Computed values

Q: What does r2SCAN meta-GGA give for Ag2Au2La [Immm, #71]?
A: The Ag–neighbour distance averaged over the 9 closest atoms is 3.001 Å.